First-principles data

## Ta4Mo5 in I4/mmm, (1 1 0)-oriented surface, 13.6 Å slab
rev-vdW-DF2 results
WF: 4.9 eV

## Ga2Al3O8 in C2/m, (110) surface, 14.5 Å film
HSEsol results
WF: 7.2 eV

## InAlPSb in P21/m, (001) surface, 9.7 Å film
r2SCAN results
WF: 4.4 eV

## Zr3FeCu in C2/m, (110) surface, 9.1 Å film
MS-B86bl results
WF: 3.1 eV

## ordered YTe0.5Se0.5 in P4mm, (1 1 0)-oriented surface, 8.7 Å slab
WC results
WF: 2.7 eV

## FeRhAl2 in P4/mmm, (1 1 0)-oriented surface, 6.2 Å slab
PBEsol results
WF: 4.8 eV

## Ni4Zn, (110) film, about 12 Å thick ({210} on the underlying cubic axes), with Pt for the outermost Ni
HISS results
remark: doubtful
WF: 4.8 eV

## ordered HfSb0.5As0.25P0.25, slab cut parallel to the (11-20) plane, about 8 Å thick, with nitrogen in place of the outermost phosphorus
PBEsol results
WF: 3.9 eV

## Zr3CoBi in P21/m, (1 0 0)-oriented surface, 13.5 Å slab
r²SCAN+rVV10 results
WF: 3.8 eV

## Ti3Co2Cu in P-3m1, (10-10)-oriented surface, 7.2 Å slab
BEEF-vdW results
WF: 3.9 eV

## SrAu6Si in R-3m, (10-10) surface, 9.7 Å film
HSEsol results
WF: 4.3 eV

## YbPb3 in Pm-3m, (1 1 1)-oriented surface, 11.1 Å slab
PBEsol results
WF: 3.7 eV

## CaLaCo4P4 in P4/mmm, (1 0 1)-oriented surface, 14.2 Å slab
rMS-RPBEl results
WF: 4.3 eV

## MnIr4 in I4/m, (1 1 0)-oriented surface, 12.7 Å slab
HISS results
remark: not the ground state
WF: 5.1 eV

## WAl in P4/nmm, (1 0 0)-oriented surface, 13.0 Å slab
r²SCAN+SOC results
WF: 4.2 eV

## YInBi2 in P4/mmm, (1 1 0)-oriented surface, 5.9 Å slab
OFR2 results
WF: 3.9 eV